Simulation summary

Within r2SCAN+rVV10, epitaxial SrZrO3/Ge(001), with 0 added O atoms (remark: not checked against measurements) is found to have an out-of-plane ε∞ of the film of 4.34.
Y2O3(110)/Mo(110) was studied in r2SCAN+rVV10 (remark: this method missed its lab check), where its out-of-plane ε∞ of the film equals 3.78.
GeO2/Ge(001) was studied in r2SCAN+rVV10 (remark: not checked against measurements), where its out-of-plane ε∞ of the film equals 2.52.
Within r2SCAN+rVV10, triclinic HfZrO4(101)/NiAl(110) (remark: this method missed its lab check) is found to have an out-of-plane ε∞ of the film of 4.57.
Within r2SCAN+rVV10, P42/mnm TiO2(101) on P42/mnm IrO2(101) (remark: this method missed its lab check) is found to have an out-of-plane ε∞ of the film of 7.43.
tetragonal ZrO2(001)/Nb(100) was studied in r2SCAN+rVV10 (remark: this method missed its lab check), where its out-of-plane ε∞ of the film equals 4.70.
Within r2SCAN+rVV10, LaOF(001)/TaC(100) (remark: this method missed its lab check) is found to have an out-of-plane ε∞ of the film of 3.15.
SrHfO3(001)/Ni(110) was studied in r2SCAN+rVV10 (remark: this method missed its lab check), where its out-of-plane ε∞ of the film equals 4.13.
MgO(100)/cubic TaN(100), which rearranged was studied in r2SCAN+rVV10 (remark: this method missed its lab check), where its out-of-plane ε∞ of the film equals 3.02.
Within r2SCAN+rVV10, PbZrO3(001) (distorted by relaxation)/RuAl(100) (remark: this method missed its lab check) is found to have an out-of-plane ε∞ of the film of 5.72.
Within r2SCAN+rVV10, Pca21 ZrO2(110) on Fm-3m Pd(111) (remark: this method missed its lab check) is found to have an out-of-plane ε∞ of the film of 5.12.
triclinic HfZrO4(001)/Mo(100) was studied in r2SCAN+rVV10 (remark: this method missed its lab check), where its out-of-plane ε∞ of the film equals 4.52.